We ran DFT-r2SCAN on Y3PdGe2 (Pnma) and found that its mean Bader basin volume (Y) is 17.5 Å³, its mean Bader basin volume (Pd) is 24.2 Å³ and its mean Bader basin volume (Ge) is 31.7 Å³.

When ScNi4Zn8 (I4/mmm) is calculated with DFT-r2SCAN, the mean Bader basin volume (Sc) is 11.6 Å³, the mean Bader basin volume (Ni) is 13.2 Å³ and the mean Bader basin volume (Zn) is 13.6 Å³.

We ran DFT-r2SCAN on LaNiRhSbP (P4/nmm) and found that its mean Bader basin volume (La) is 21.0 Å³, its mean Bader basin volume (Ni) is 15.2 Å³, its mean Bader basin volume (Rh) is 17.5 Å³, its mean Bader basin volume (Sb) is 24.4 Å³ and its mean Bader basin volume (P) is 16.0 Å³.

We ran DFT-r2SCAN on Sr2P7Br (P2_13) and found that its mean Bader basin volume (Sr) is 19.6 Å³, its mean Bader basin volume (P) is 23.6 Å³ and its mean Bader basin volume (Br) is 37.4 Å³.

We ran DFT-r2SCAN on Ag2Pt3O8 (C2/m) and found that its mean Bader basin volume (Ag) is 18.3 Å³, its mean Bader basin volume (Pt) is 12.8 Å³ and its mean Bader basin volume (O) is 11.8 Å³.

When Ca8Sb4H2O (I4/mmm) is calculated with DFT-r2SCAN, the mean Bader basin volume (Ca) is 14.6 Å³, the mean Bader basin volume (Sb) is 52.0 Å³, the mean Bader basin volume (O) is 16.4 Å³ and the mean Bader basin volume (H) is 10.8 Å³.

When UOCl2 (Pbam) is calculated with r²SCAN+U, the mean Bader basin volume (U) is 17.5 Å³, the mean Bader basin volume (O) is 12.3 Å³ and the mean Bader basin volume (Cl) is 30.4 Å³.

When Ta3SeBr4Cl3 (P3m1) is calculated with r²SCAN+rVV10, the mean Bader basin volume (Ta) is 13.8 Å³, the mean Bader basin volume (Se) is 27.5 Å³, the mean Bader basin volume (Br) is 30.5 Å³ and the mean Bader basin volume (Cl) is 26.1 Å³.

When RbTa(AsO4)2 (C2/m) is calculated with DFT-r2SCAN, the mean Bader basin volume (Rb) is 27.6 Å³, the mean Bader basin volume (Ta) is 8.9 Å³, the mean Bader basin volume (As) is 8.1 Å³ and the mean Bader basin volume (O) is 17.2 Å³.

When Na3Sr2EuBiSb2 (Amm2) is calculated with r²SCAN+rVV10, the mean Bader basin volume (Na) is 10.3 Å³, the mean Bader basin volume (Sr) is 23.0 Å³, the mean Bader basin volume (Eu) is 25.7 Å³, the mean Bader basin volume (Bi) is 64.8 Å³ and the mean Bader basin volume (Sb) is 57.8 Å³.

We ran DFT-r2SCAN on Co3Ni2Rh2 (C2/m) and found that its mean Bader basin volume (Co) is 10.7 Å³, its mean Bader basin volume (Ni) is 10.8 Å³ and its mean Bader basin volume (Rh) is 14.3 Å³.

We ran DFT-r2SCAN on CaPt2Si4 (Pnma) and found that its mean Bader basin volume (Ca) is 11.9 Å³, its mean Bader basin volume (Pt) is 22.8 Å³ and its mean Bader basin volume (Si) is 13.8 Å³.

We ran DFT-r2SCAN on HfZr2B6 (P6/mmm) and found that its mean Bader basin volume (Hf) is 11.8 Å³, its mean Bader basin volume (Zr) is 11.7 Å³ and its mean Bader basin volume (B) is 9.4 Å³.

When Ba2Au2Bi (Immm) is calculated with r²SCAN+rVV10, the mean Bader basin volume (Ba) is 27.1 Å³, the mean Bader basin volume (Au) is 30.4 Å³ and the mean Bader basin volume (Bi) is 39.3 Å³.

When Cs4SrU3O12 (Im-3m) is calculated with DFT-r2SCAN, the mean Bader basin volume (Cs) is 29.2 Å³, the mean Bader basin volume (Sr) is 17.0 Å³, the mean Bader basin volume (U) is 14.5 Å³ and the mean Bader basin volume (O) is 14.6 Å³.

We ran r²SCAN+rVV10 on C10H16Cl2N2O4 (P2_1/c) and found that its mean Bader basin volume (C) is 8.5 Å³, its mean Bader basin volume (H) is 5.3 Å³, its mean Bader basin volume (O) is 16.7 Å³, its mean Bader basin volume (N) is 10.9 Å³ and its mean Bader basin volume (Cl) is 30.3 Å³.